First-principles data

Calculations on rhombohedral Sc2GeTe (11-20) in #160 (5.9 Å film) with PBEsol yield a workfunction of 3.9 eV.
Calculations on tetragonal Y4N3 (100) in #139 (4.9 Å film) with HSE06 yield a workfunction of 2.3 eV.
With r2SCAN+rVV10, we obtain for orthorhombic ZrCuGa (010) in #62 (8.3 Å film) a workfunction of 4.4 eV.
With HSE06, we obtain for monoclinic Mn4GaAl5 (100) in #12 (11.8 Å film) a workfunction of 4.4 eV.
With PBEsol, we obtain for tetragonal TiBi4 (101) in #124 (8.9 Å film) a workfunction of 4.2 eV.
Calculations on a (100) slab of Zr2ZnAl (about 11 Å thick ({110} on the underlying tetragonal axes), with Ga for the outermost Al) with HSE06 yield a workfunction of 3.8 eV.
Calculations on the (111) surface of Pd2Ni6N in Fm-3m (8.4 Å film) with PBEsol yield a workfunction of 5.3 eV.
Calculations on hexagonal SrCuGe (11-20) in #187 (8.3 Å film) with r2SCAN+D3(BJ)+SOC yield a workfunction of 3.4 eV.
Calculations on trigonal SnTe2 (0001) in #164 (17.1 Å film) with HISS yield a workfunction of 5.2 eV.
With r2SCAN, we obtain for hexagonal PbS (11-20) in #194 (6.1 Å film) a workfunction of 4.4 eV. Experimentally, PbS (Fm-3m) has a work function of 4.8 eV.
Calculations on a free-standing 2D crystal of triclinic HfZr2S3Te3 in #1 (2 layers) with LDA yield a workfunction of 5.3 eV.
Calculations on rhombohedral In3GaN4 (11-20) in #166 (8.0 Å film) with vdW-DF2 yield a workfunction of 4.7 eV.
Calculations on rhombohedral Ge9C (11-20) in #160 (7.8 Å film) with LDA yield a workfunction of 4.4 eV.
With r2SCAN, we obtain for orthorhombic Rh2Ni (010) in #59 (9.2 Å film) a workfunction of 4.9 eV.
Calculations on hexagonal CrRh5 (10-10) in #189 (12.0 Å film) with r2SCAN yield a workfunction of 4.4 eV.
With WC, we obtain for trigonal Ti2Co3Ga (10-10) in #164 (3.5 Å film) (remark: doubtful) a workfunction of 3.7 eV.
Calculations on a (001) slab of Fe4Zn3 (about 10 Å thick ({100} on the underlying cubic axes), with Hg for the outermost Zn) with SCAN+rVV10 yield a workfunction of 4.6 eV.
With PBEsol, we obtain for orthorhombic TaRu (010) in #65 (10.1 Å film) a workfunction of 4.3 eV.
With HSE06, we obtain for tetragonal VMo4GeSi2 (101) in #140 (6.5 Å film) a workfunction of 4.3 eV.
Calculations on cubic ZrAu2Ga (110) in #225 (7.0 Å film) with r2SCAN+rVV10+SOC yield a workfunction of 4.5 eV.
With HSE06, we obtain for orthorhombic RbKAuAs (110) in #40 (7.3 Å film) a workfunction of 2.5 eV.
With rev-vdW-DF2, we obtain for a (010) slab of VNi2Ge (about 8 Å thick (on the ordered crystal's own axes), with Pt for the outermost Ni) a workfunction of 5.0 eV.
Calculations on tetragonal Rh4Ni (101) in #139 (7.9 Å film) with HSE12s (remark: doubtful: the run may have ended in a false, metastable or unconverged electronic or spin state) yield a workfunction of 4.3 eV.
Calculations on the (100) surface of TaNbW6 in Imm2 (7.9 Å film) with r2SCAN+SOC yield a workfunction of 4.1 eV.